regular O atom (as a self-trapping site) near the interface of amorphous HfO2 on amorphous InGaZn4O7, 3.6 Å into the amorphous HfO2 from interface 2, at a site bonded to 3 Hf by HSE06 (remark: one site in one model) → net spin polarization N↑ − N↓ in charge state 0 0.00 Bohr magnetons
amorphous InGaZnO_x (In/Ga/Zn molar ratio 4/1/1), O atom (bonded to 2 In and 1 Ga; 2.88 Å from the defect) at an O vacancy holding one H (charge +1; as H on metal; the missing O was bonded to 3 In and 1 Zn; nearest metals In at 2.2 Å, In at 2.3 Å, Zn at 2.5 Å, In at 2.6 Å and Ga at 3.3 Å) by r²SCAN (remark: such values missed their lab check; a learned potential made the glass) → oxygen-17 quadrupolar coupling C_Q 3.38 MHz, EFG asymmetry parameter η 0.47
O interstitial in amorphous In-Ga-Zn-O (In:Ga:Zn = 3:1:2), at a site where it rests at charge 0 as a peroxide ion, with O bonded to Ga at 1.86 Å, In at 2.27 Å, and O bonded to Zn at 2.02 Å, In at 2.32 Å by DD-PBE0 (remark: a learned potential made the glass; not checked against measurements, and a related check on crystals missed; a single hole may be bound too weakly; one site in one model) → (0/-) thermodynamic transition level below the conduction band edge 0.39 eV, (-/2-) thermodynamic transition level below the conduction band edge 1.46 eV
alpha-quartz GeO₂ [P3₁21, No. 152], germanium-site aluminum (AlGe), charge +1, spin 1, about C2 symmetry, nucleus: Ge with 4 O at 1.71 to 1.86 Å, 1.86 Å from the atom with the most spin, mean of 2 alike by PBEsol on HSE06 geometries (remark: the isotropic part lacks core polarization) → ⁷³Ge Fermi contact hyperfine interaction 5.72 MHz, b(⁷³Ge) (hyperfine tensor with A∥ = a + 2b) 0.14 MHz
amorphous In-Ga-Zn oxide (In:Ga:Zn = 2:3:1), O atom (bonded to 1 In, 1 Ga and 2 Zn; 3.85 Å from the defect) at interstitial H (charge -1; as a hydroxyl; nearest metals Ga at 2.1 Å, Ga at 2.3 Å, In at 2.4 Å, Zn at 2.7 Å and Zn at 3.2 Å) by LAK on r2SCAN geometries (remark: such values missed their lab check; a learned potential made the glass; the structure isn't a minimum in HSE06; metals trap two of the electrons, and in HSE06 such forms are almost never as stable as charge +1) → oxygen-17 quadrupolar coupling C_Q -4.52 MHz
amorphous In-Ga-Zn oxide (In:Ga:Zn = 3:2:1), Ga atom (bonded to 5 O; 3.60 Å from the defect) at an O vacancy (charge 0; the missing O was bonded to 1 In, 1 Ga and 1 Zn; nearest metals Zn at 2.1 Å, In at 2.3 Å, Ga at 2.5 Å, Ga at 2.6 Å and Zn at 3.2 Å) by LAK on r2SCAN geometries (remark: such values missed their lab check; a learned potential made the glass) → ⁷¹Ga NMR quadrupolar coupling parameter C_Q -4.7 MHz
monoclinic HfO₂, silicon–strontium defect pair (SiHf–SrHf), charge -1, spin 1/2, about C1 symmetry, nucleus: Hf with 7 O at 2.05 to 2.23 Å, 2.16 Å from the atom with the most spin by HSE06 (remark: this charge is never the stable one; the isotropic part lacks core polarization) → ¹⁷⁷Hf isotropic hyperfine parameter a_iso -9.69 MHz, ¹⁷⁷Hf dipolar HFC A_dip (A∥ = A_iso + 2A_dip) -0.49 MHz
GaN, lithium–manganese defect pair (LiGa–MnGa), charge +1, spin 1/2, about Cs symmetry, nucleus: Li with 3 N at 1.93 to 2.11 Å, part of the defect, 3.01 Å from the atom with the most spin by PBEsol on HSE06 geometries (remark: the ground state is unsure; may not be the lowest state of this charge; may be spin-contaminated) → isotropic HFCC of ⁷Li 5.86 MHz, axial component b of the ⁷Li hyperfine tensor (A∥ = A_iso + 2b) -1.95 MHz, e²qQ/h for ⁷Li 0.30 MHz, spin density integrated over the atom's Voronoi cell -0.014 electrons
Br-covered Pd(111) at a coverage of 5.1 Br atoms/nm², starting from the clean surface, removal of one surface atom as Pd(g), 0.79 nm² cell by RPBE//r2SCAN+rVV10 (remark: not checked against measurements; an upper bound; its electronic state is in doubt; r2SCAN+rVV10's magnetism here may be an artefact) → E_removal (easiest site found, any ligands from the surface) 3.49 eV
hydroxylated α-cristobalite SiO₂(101) (single silanols, 4.9 OH/nm²), band of the antisymmetric C-H stretch of CH3 bonded to Si (6 modes per cell) at the reacting site before the step O-SiMe3* + GaMe3 → O-GaMe2* + SiMe4 (earlier: SiMe3(NMe2) binds at O-H and loses NMe2 as HNMe2), 1.6 nm² cell by r2SCAN+rVV10 (remark: not checked against measurements) → infrared band strength per cell for out-of-plane polarisation 16 km/mol
a-In-Ga-O (cation ratio In:Ga = 1:2), In atom (with a share of the trapped electrons; neighbours O at 2.18, 2.21, 2.25 and 2.56 Å; nearest metal In at 3.06 Å; 3.71 Å from the defect) at interstitial H (charge -1; as a hydroxyl; nearest metals Ga at 2.4 Å, In at 2.8 Å, Ga at 2.9 Å, Ga at 3.1 Å and Ga at 3.4 Å) by HSE06 on r2SCAN geometries (remark: such values missed their lab check, which had only other elements; a learned potential made the glass; metals trap two of the electrons, and in HSE06 such forms are almost never as stable as charge +1) → ¹¹⁵In C_Q -337 MHz, EFG asymmetry parameter η 0.54
wurtzite-phase Al₀.₈₆B₀.₁₄N(0001) layer between two iridium (111) contacts held at the same potential, 8 cation planes thick, ordered alloy with zigzag chains of the rarer cation, fcc Ir strained to fit the film, abrupt single-domain model by LDA on r2SCAN+rVV10 geometries (remark: the same calculation in HSE06 missed its lab check) → EC − EF at the interface that the polarisation points away from 3.14 eV, Φn (P pointing toward the interface) 2.50 eV, p-type Schottky barrier with polarisation pointing away from the interface 1.33 eV, Φp (P pointing toward the interface) 1.97 eV
reaction Ni(EtCp)2* → Ni(EtCp)* + (EtCp)* on Ni/Si-terminated NiSi(010) (axes b < a < c) by harmonic transition-state theory on rev-vdW-DF2 (remark: this method missed its lab check on barriers; DFT didn't follow the whole path) → base-10 logarithm of the forward reaction rate constant in s⁻¹ at 200 °C 0.2, base-10 logarithm of the forward reaction rate constant in s⁻¹ at 300 °C 2.4, base-10 logarithm of the forward reaction rate constant in s⁻¹ at 400 °C 4.0, base-10 logarithm of the per-site reverse rate constant in s⁻¹ at 300 °C and unit coverages -18.4, log10 of the reactive sticking coefficient at 300 °C 0.0
baddeleyite (ZrO₂), niobium–vacancy defect pair (NbZr–VO), charge -2, spin 1/2, on the O site with 4 Zr at a mean 2.21 Å, about C1 symmetry, nucleus: O with 2 Zr at 2.02 to 2.04 Å and 1 Nb at 2.07 Å, 2.07 Å from the atom with the most spin by HSE06 → smallest-magnitude principal value of the ¹⁷O hyperfine tensor 2.05 MHz, intermediate-magnitude principal value of the ¹⁷O hyperfine tensor 4.61 MHz, ¹⁷O A-tensor eigenvalue of largest magnitude -12.0 MHz, core spin-polarisation contribution to A_iso(¹⁷O) 2.31 MHz
gas-phase conversion of SiH₃OCH₃ to SiH₄ via protonolysis by H₂ with release of CH₃OH by r2SCAN-D4//ωB97X-D3(BJ) → molar reaction enthalpy ΔrH at T = 298 K 79.1 kJ mol⁻¹
Mg3CdTe4 [P-43m], interstitial Mo, an ordered alloy, with the pure elements as reservoirs by r2SCAN+rVV10 with HSE06 band edges (remark: a lower state may be missing; not checked against measurements) → midgap formation energy 3.54 eV, stable charge state q at midgap EF 1 e